First-principles data

* In3PAsSb [Cm]: PET-MAD-S 1.6 (machine-learned potential) average volume per atom 29.4 Å³ per atom